Calculated properties

2H-molybdenum diselenide, C_{i} center
functional: DD-RSH-CAM
r_min(C–Se), charge state q = 0: 1.81 angstrom
r_min(C–Se), charge state q = -1: 1.83 angstrom
r_min(C–Se), charge state q = -2: 1.85 angstrom

2H-WSe2 [P63/mmc], interstitial C
functional: DFT-HSE06
r_min(C–Se), charge state q = 0: 1.82 angstrom
r_min(C–Se), charge state q = -1: 1.83 angstrom
r_min(C–Se), charge state q = -2: 1.86 angstrom

monoclinic arsenic triselenide [No. 14], C_{Se} center, 4e site, 2-fold As coordination, ⟨d⟩ = 2.41 Å
functional: DD-RSH-CAM
r_min(C–Se), charge state q = 0: 1.95 angstrom
carbon displacement from the lattice site in the 0 charge state: 2.00 angstrom
r_min(C–As), charge state q = -2: 1.88 angstrom
carbon displacement from the lattice site in the -2 charge state: 1.19 angstrom